First-principles data

Crystal; System; Functional; Remark; Ionization potential [eV]
Bi2 Se3; two-dimensional (2D) nanosheet; PBE+D3(BJ); -; 6.09
Pt3 S2 Se3 Te1; two-dimensional (2D) nanosheet, ε_biax = +2% in plane; PBE0@PBE; -; 6.44
WS2; sheet, +1.6% biaxial strain in its plane; WC; -; 5.73
HfTiSiGeTe8; sheet; revPBE; doubtful; 4.59
In1 Sb3 Te6; two-dimensional (2D) nanosheet; DFT (r2SCAN); doubtful; 4.97
Ge1 Sb2 Se4; two-dimensional (2D) nanosheet, ε_biax = -0.75% in plane; HSE06@PBE; doubtful; 4.99
Mo1 Te4 W1; two-dimensional (2D) nanosheet; DFT-PBE; -; 4.78
Br1 N1 Zn2; two-dimensional (2D) nanosheet; LAK; -; 4.40
As2 Se3; two-dimensional (2D) nanosheet; HSE06@PBE; -; 5.61
SnGeBi4Te8; sheet; rev-vdW-DF2; -; 5.06
Mo1 S5 Se1 W2; two-dimensional (2D) nanosheet, uniaxially strained by -1% along a shortest lattice vector; DFT-PBEsol; doubtful; 5.80
S1 Sn1; two-dimensional (2D) nanosheet; hybrid DFT (HSE06); -; 4.75
Ge1 S1 Sb2 Te3; two-dimensional (2D) nanosheet, +3% in-plane uniaxial strain perpendicular to the shortest lattice vector, other dimensions fixed; DFT-PBEsol; doubtful; 5.07
Pt1 Se4 Sn1; two-dimensional (2D) nanosheet, ε_biax = +2.4% in plane; rev-vdW-DF2; -; 5.78
Se2 Sn1; two-dimensional (2D) nanosheet; DFT (r2SCAN); -; 6.37
Mo1 Se4 W1; two-dimensional (2D) nanosheet, +0.75% in-plane uniaxial strain perpendicular to the shortest lattice vector; DFT-PBE; -; 5.22
NiI2; sheet; hybrid DFT (HSE06); -; 6.43
AsSbSTe2; sheet, -1.5% biaxial strain in its plane; HSE06@PBE; doubtful; 5.94
Bi4 Se5 Te1; two-dimensional (2D) nanosheet; PBE0@PBE; doubtful; 6.50
S3 Sb2; two-dimensional (2D) nanosheet, +2% in-plane uniaxial strain perpendicular to the shortest lattice vector; DFT (r2SCAN); -; 5.51
Ga6 S2 Se3 Te1; two-dimensional (2D) nanosheet; WC; -; 5.83
S3 Se1 W2; two-dimensional (2D) nanosheet; DFT-PBE; doubtful; 5.29
Cl2 Co1; two-dimensional (2D) nanosheet, uniaxially strained by +0.75% along a shortest lattice vector; DFT (r2SCAN); -; 6.95
S4 Sn1 Ti1; two-dimensional (2D) nanosheet, using the ZrSnS4 cell parameters; rVV10; -; 6.73